First-principles data

Crystal & Space group & Functional & Bulk elastic modulus [GPa] \\
\hline
TiWC & P31m & PET-OMAD-S (machine-learned potential) & 247 \\
Mg2CdZnTe4 & P3m1 & GGA-PBEsol & 40 \\